Calculated properties

compound & symmetry & case & theory & remark & smallest-magnitude principal value of the ¹⁷O hyperfine tensor [MHz] & intermediate-magnitude principal value of the ¹⁷O hyperfine tensor [MHz] & ¹⁷O A-tensor eigenvalue of largest magnitude [MHz] & core spin-polarisation contribution to A$_{iso}$(¹⁷O) [MHz] \\
\hline
monoclinic hafnia & No. 14 & substitutional Sn on the Hf site, charge +1, spin 1/2, about C1 symmetry, nucleus: O with 3 Hf at 2.03 to 2.16 Å, 2.82 Å from the atom with the most spin & HSE06 & - & 1.34 & 1.73 & -24.5 & 7.31 \\
α-quartz silica & No. 154 & complex formed by substitutional Ga on the Si site and interstitial H, charge +1, spin 1/2, about C1 symmetry, nucleus: O with 1 Si at 1.60 Å and 1 Ga at 1.74 Å, 3.01 Å from the atom with the most spin & HSE06 & HSE06, which gave the structure, may spread the hole too far & 8.16 & 8.37 & -17.6 & 7.12 \\